According to r2SCAN+rVV10 with HSE06 band edges, a tetragonal InGaAs2(112) [zincblende (110)]/cubic zinc gallate (110) stack has a valence-band offset (InGaAs2 minus ZnGa2O4) of 3.13 eV and a conduction-band offset (InGaAs2 minus ZnGa2O4) of -0.725 eV. At the r2SCAN+rVV10 level, two-layer Bi2Se3 (remark: this method failed a lab check: work of separation) shows a work of separation of 0.290 J/m^2. According to r²SCAN, MoAl3 (Immm) has a magnetization M of 0.00 μ_B/atom. At the HSE06+SOC level, an Al0.125Ga0.875As0.375Sb0.625/Si0.0625Ge0.875Sn0.0625 heterostructure on ZnS0.4Te0.6(110) (remark: this method failed a lab check: barrier for electrons) shows a conduction-band offset (Si0.0625Ge0.875Sn0.0625 minus Al0.125Ga0.875As0.375Sb0.625) of -0.463 eV. At the r2SCAN+rVV10 level, R-3m Sb(01-15) on Fm-3m CaO(100) (remark: this method failed a lab check: work of separation) shows a work of separation of 0.319 J/m^2. At the r2SCAN+rVV10 with HSE06 band edges level, a tetragonal tin dioxide (100)/hexagonal aluminum nitride (10-10) stack shows a valence-band offset (SnO2 minus AlN) of -0.583 eV and a conduction-band offset (SnO2 minus AlN) of -3.37 eV. At the r2SCAN+rVV10 level, cubic silicon(100)/orthorhombic Sr2Sn(001) shows a work of separation of 1.59 J/m^2, a shortest interatomic distance across the interface of 2.66 Å and an interface dipole barrier of 2.24 eV. At the r²SCAN level, Hf2Ti2C3N (R3m) shows a bulk modulus K of 256 GPa. According to r2SCAN+rVV10, P-4m2 AlGaAs2(112) [zincblende (110)] on Fd-3m MgAl2O4(110) has a work of separation of 1.40 J/m^2, a shortest interatomic distance across the interface of 1.80 Å and an interface dipole barrier of 1.39 eV. At the r2SCAN+rVV10 with HSE06 band edges level, orthorhombic AlGaN2(010) [wurtzite (10-10)] with a hexagonal yttrium disilicide (10-11) overlayer (remark: this method failed a lab check: a barrier's change between two metals on one substrate) shows a Schottky barrier Φn of 2.02 eV and a Schottky barrier Φp of 2.37 eV. At the r2SCAN+rVV10 level, rhombohedral gallium oxide (01-12)/cubic copper niobium sulfide (110) shows a shortest interatomic distance across the interface of 1.91 Å. At the r2SCAN+rVV10 with HSE06 band edges level, R-3 MgPdF6(0001) on R-3 CaPtF6(01-12) shows a valence-band offset (MgPdF6 minus CaPtF6) of -2.54 eV and a conduction-band offset (MgPdF6 minus CaPtF6) of -2.95 eV. At the r2SCAN+rVV10 level, P41212 SiO2(001) on P42/mnm SnO2(100) shows a work of separation of 2.05 J/m^2, a shortest interatomic distance across the interface of 1.67 Å and an interface dipole barrier of 3.73 eV. At the r2SCAN+rVV10 with HSE06 band edges level, the Sr-ended strontium zirconate (010)/platinum(001) interface shows a Schottky barrier Φn of 2.40 eV. At the r2SCAN+rVV10 level, the strontium molybdate (112)/rhenium(0001) interface shows an equilibrium interfacial distance d0 of 1.28 Å. At the r2SCAN+rVV10 with HSE06 band edges level, a bismuth oxybromide/HfSeS heterobilayer (remark: this method failed a lab check: barrier for holes) shows a valence-band offset (HfSeS minus BiOBr) of 1.77 eV. According to r2SCAN with HSE06 band edges, the amorphous hafnium silicate–AuCa interface (remark: a learned potential made the glass; doubtful) has a Schottky barrier Φp of 4.95 eV. According to r2SCAN+rVV10, orthorhombic molybdenum trioxide (100)/orthorhombic strontium pyroniobate (010) has a work of separation of 0.324 J/m^2, a shortest interatomic distance across the interface of 2.67 Å and an interface dipole barrier of -0.262 eV. According to r²SCAN, the CoRu7 (0001) surface (P-6m2) has an E_surf of 2.69 J/m^2. At the r2SCAN+rVV10 level, face-centered cubic aluminum(110)/β-Li3Sb(110) (remark: this method failed a lab check: work of separation) shows a work of separation of 0.920 J/m^2. At the r2SCAN+rVV10 level, α-Co2Si(100)/cubic beryllium sulfide (110) shows a shortest interatomic distance across the interface of 2.09 Å and an interface dipole barrier of -0.902 eV. According to HSE, Ba7SrPb4Ti4O24 (Pmm2) has a calculated E_gap with SO coupling of 1.05 eV. At the r2SCAN+rVV10 level, orthorhombic Pd3S(001)/cubic barium zirconate (110) (remark: this method failed a lab check: work of separation) shows a work of separation of 1.11 J/m^2. According to r²SCAN, the amorphous hafnium oxide–CuSn interface (remark: a learned potential made the glass; this method failed a lab check: effective work function on HfO₂) has an effective work function (EWF) of 4.31 eV. According to r2SCAN+rVV10, Fm-3m CsF(100) on P3121 BaZnO2(10-12), fit 2 has a work of separation of 0.490 J/m^2, a shortest interatomic distance across the interface of 2.61 Å and an interface dipole barrier of -0.878 eV. At the r2SCAN+rVV10 with HSE06 band edges level, a tetragonal strontium tungstate (001)/sulvanite-type copper vanadium selenide (100) stack shows a valence-band offset (SrWO4 minus Cu3VSe4) of -2.46 eV and a conduction-band offset (SrWO4 minus Cu3VSe4) of 1.79 eV. In the lab, Au on GaSb shows a Schottky barrier for electrons of 0.6 eV (298 K, vacuum-cleaved surface, photoresponse) and a Schottky barrier for holes of 0.1 eV (excess group-V element expected at interface). At the r2SCAN+rVV10 with HSE06 band edges level, Fm-3m Au(111) on F-43m GaSb(111)A (remark: this method failed a lab check: a barrier's change between two metals on one substrate) shows a Schottky barrier Φn of 0.474 eV and a Schottky barrier Φp of 0.140 eV. At the r2SCAN+rVV10 with HSE06 band edges level, a cubic barium fluoride (110)/cubic SnF3(110) stack shows a valence-band offset (BaF2 minus SnF3) of -0.663 eV and a conduction-band offset (BaF2 minus SnF3) of 4.20 eV. At the r2SCAN with HSE06 band edges level, LaSi2 on AlP(001) (remark: this method failed a lab check: a barrier's change between two contacts on one III–V crystal; this method failed a lab check: a barrier's change between two nitrides or other such compounds on Si or Ge) shows a Schottky barrier Φn of 0.816 eV and a Schottky barrier Φp of 1.44 eV. At the HSE06+SOC level, a Ga0.375Al0.625N/Ga0.25Al0.75N heterostructure on AlN(10−10) (remark: this method failed a lab check: barrier for holes) shows a valence-band offset (Ga0.375Al0.625N minus Ga0.25Al0.75N) of 0.129 eV. According to r2SCAN+rVV10, I41/amd Mo2N(100) on P63mc MgTe(10-10) (remark: this method failed a lab check: work of separation) has a work of separation of 1.06 J/m^2. At the r2SCAN+rVV10 with HSE06 band edges level, P42/nmc ZrO2(101) on R3m MoS2(0001) shows a valence-band offset (ZrO2 minus MoS2) of -2.44 eV and a conduction-band offset (ZrO2 minus MoS2) of 1.84 eV.